Calculated properties

Formula  Symmetry  Theory  Result
Ba8PdPt4  Cm  DFT-r2SCAN  shortest Ba–Pt distance 3.06 Å; shortest Ba–Pd distance 3.15 Å
LaNiZnSn2  P4/nmm  DFT-r2SCAN  shortest Ni–Sn distance 2.50 Å; shortest Zn–Sn distance 2.75 Å; shortest La–Sn distance 3.39 Å
C11H10O5  #4  r2SCAN+rVV10  shortest H–O distance 0.99 Å; shortest C–H distance 1.08 Å; shortest C–O distance 1.22 Å; C–C nearest-neighbor distance 1.37 Å
LaMgPbH  P4/nmm  DFT-r2SCAN  shortest La–H distance 2.52 Å; shortest Mg–Pb distance 2.95 Å
Sn2Mn  #140  DFT-r2SCAN  shortest Mn–Sn distance 2.87 Å; Mn–Mn nearest-neighbor distance 2.89 Å
C34H20  C2  r2SCAN+rVV10  shortest C–H distance 1.06 Å; C–C nearest-neighbor distance 1.21 Å
Zr3C2Sb  P63/mmc  DFT-r2SCAN  shortest Zr–C distance 2.28 Å; shortest Zr–Sb distance 3.03 Å
Ce2TiReN6  P21/c  DFT-r2SCAN  shortest Re–N distance 1.98 Å; shortest Ti–N distance 2.02 Å; shortest Ce–N distance 2.35 Å
IrNiYLa  #38  DFT-r2SCAN  shortest Ni–Ir distance 2.64 Å; shortest Y–Ir distance 2.92 Å; shortest La–Ni distance 2.96 Å
FeLiNa3H6  #166  DFT-r2SCAN  shortest Fe–H distance 1.63 Å; shortest Li–H distance 1.98 Å; shortest Na–H distance 2.29 Å
Au3CaGe  #129  DFT-r2SCAN  shortest Au–Ge distance 2.43 Å; shortest Ca–Au distance 3.18 Å
CoAc2Si3  #69  DFT-r2SCAN  shortest Co–Si distance 2.31 Å; shortest Ac–Co distance 3.29 Å; shortest Ac–Si distance 3.31 Å